Simulation summary

[r2SCAN+D4] ordered In0.75Ga0.25Se (P3m1): electron effective mass = 0.11 m_e